Q: What does r2SCAN+rVV10 give for a sheet of monoclinic Mo2SeTe3 (space group P2/m, no. 10) (4 layers thick)?
A: The VBM depth below vacuum is 5.0 eV.

Task: estimate the vdW-DF-cx result for orthorhombic Ti5VIr6 (001) (space group Immm, no. 71) (12.1 Å thick film).
Answer: calculated electronic band gap 0.0 eV

Q: What does r2SCAN meta-GGA give for an Ag dopant on an Au site in orthorhombic Li2AuSn2 (space group Fddd, no. 70) (1 out of 6)?
A: The electronic density of states near the Fermi level (within about 0.4 eV) is 0.238 states/eV per atom.

Task: estimate the r2SCAN meta-GGA result for monoclinic Al2Si2O7 (010) (space group P2_1/c, no. 14) (14.0 Å thick film).
Answer: EA 3.2 eV

Q: What does r2SCAN+SOC give for orthorhombic Hf2Zr2CN (100) (space group Cmmm, no. 65) (3.8 Å thick film)?
A: The electronic density of states near the Fermi level (within about 0.2 eV) is 0.951 states/eV per atom.

Task: estimate the r2SCAN meta-GGA result for a neutral O interstitial in orthorhombic Ta4NbMo3 (space group Pmmm, no. 47) (32-atom host supercell).
Answer: maximum displacement of a host atom from its unrelaxed position 0.344 Å

Q: What does r2SCAN meta-GGA give for tetragonal TiNb2Ru3 (110) (space group P4/mmm, no. 123) (4.3 Å thick film)?
A: The vacuum work function is 4.4 eV.

Q: What does r2SCAN meta-GGA give for an As dopant on a S site in monoclinic Li6S2Se (space group C2/m, no. 12) (1 out of 8)?
A: The energy of substitution is 3.5 eV.